Calculations on magnesium zirconium oxide (MgZr2O5) [Cmcm, #63] with LAK yield a ΔHf of -3.59 eV atom⁻¹.

With GGA-PBE, we obtain for manganese calcium sulfide (MnCa4S5) [P-6m2, #187] an average electron effective mass of 2.16 m_0.